First-principles data

Compound; System; Theory; Remark; Result
a-HfO₂ with a surface OH coverage of 6.7 per nm²; "reaction [C4H7O2]* + HfCl4 → Cl* + [C4H7O2]HfCl3* at a full inhibitor layer of butanoic acid (bound by nPrCOOH + OH* → C4H7O2* + H2O; 5.0 per nm²), in-plane cell area 1.19 nm², pressure of the gas 10 Pa"; transition-state theory on r²SCAN+rVV10; "not checked against measurements; a higher saddle may lie on the way; an unconfirmed saddle; one patch of a glass that a learned potential made; with estimated vibrations"; "log10 of the pre-exponential factor for the reaction from the adsorbed state in s⁻¹ at 250 °C 11.4; log10(k/s⁻¹) from the adsorbed state at 250 °C 5.6"
a-SiO₂ with a surface OH coverage of 4.1 per nm²; "reaction O-H* + Hf(NMe2)4 → O-Hf(NMe2)3* + HNMe2 (Hf(NMe2)4 = tetrakis(dimethylamido)hafnium) at a full inhibitor layer of octylphosphonic acid (bound by OctPO3H2 + OH* → PC8H18O3* + H2O; 4.1 per nm²), less one molecule per cell,, cell footprint 1.45 nm²"; r²SCAN+rVV10; "an unconfirmed saddle; one patch of a glass that a learned potential made; the reference layer relaxed to a lower form; the slab has a lower form"; "r‡(H–N) for the reacting atoms 1.37 Å; r‡(Hf–O) for the reacting atoms 3.26 Å; r‡(O–H) for the reacting atoms 1.16 Å; r‡(Hf–N) for the reacting atoms 2.19 Å"
clean (111) facet of Cu; "SiH3(NSi2H6) adsorbed on a full inhibitor layer of aniline (bound by aniline → C6H6N* + ½ H2; 5.4 per nm²), cell footprint 1.48 nm²"; transition-state theory on optB88-vdW//r²SCAN+rVV10; "not checked against measurements; with estimated vibrations"; "lg(k_des/s⁻¹), molecular desorption, T = 150 °C 11.5; lg(k_des/s⁻¹), molecular desorption, T = 250 °C 12.4; lg(k_des/s⁻¹), molecular desorption, T = 350 °C 13.0"
clean (0001) facet of Ru; "reaction [C2H5O]* + RuCp2 → C5H5* + [C2H5O]Ru(C5H5) (RuCp2 = bis(cyclopentadienyl)ruthenium) at a full inhibitor layer of ethanol (bound by EtOH → C2H5O* + ½ H2; 5.7 per nm²), in-plane cell area 1.57 nm², pressure of the gas 10 Pa"; transition-state theory on r²SCAN+rVV10; "not checked against measurements; a lower path may exist; from a constrained structure, not a true saddle; with estimated vibrations"; "log10 of the pre-exponential factor for the reaction from the adsorbed state in s⁻¹ at 250 °C 12.1; log10(k/s⁻¹) from the adsorbed state at 250 °C -20.3"
clean (110) facet of W; "reaction CHO2* + H2 → HCOOH + H* at a full inhibitor layer of HCOOH (bound by HCOOH → CHO2* + ½ H2; 7.4 per nm²), in-plane cell area 1.48 nm², pressure of the gas 10 Pa"; transition-state theory on optB88-vdW//r²SCAN+rVV10; "r2SCAN+rVV10 missed its lab check on layers' densities and losses; a higher saddle may lie on the way; the loss may only thin the layer"; "base-10 logarithm of the per-site net rate in s⁻¹ at 150 °C, assuming no competing reactions -16.0; base-10 logarithm of the per-site net rate in s⁻¹ at 250 °C, assuming no competing reactions -11.5; base-10 logarithm of the per-site net rate in s⁻¹ at 350 °C, assuming no competing reactions -8.4; base-10 logarithm of the per-site net rate in s⁻¹ at 450 °C, assuming no competing reactions -6.3"
bare TiN(100); "reaction Ru(tmm)(CO)3 → Ru(tmm)(CO)2* + CO* (Ru(tmm)(CO)3 = tricarbonyl(trimethylenemethane)ruthenium) at a full inhibitor layer of 1,3-dimethylimidazol-2-ylidene (bound by IMe → C5H7N2* + ½ H2; 3.4 per nm²), 1.78 nm² cell, gas at 10 Pa"; transition-state theory on optB88-vdW//r²SCAN+rVV10; "not checked against measurements; an unconfirmed saddle; its electronic state is in doubt; with estimated vibrations"; "kB T² d ln k/dT for the reaction from the adsorbed state at 250 °C 1.06 eV; log10(k/s⁻¹) from the adsorbed state at 250 °C 1.1; log10 of forward reaction events per site per second at 250 °C, disregarding the reverse reaction -4.9"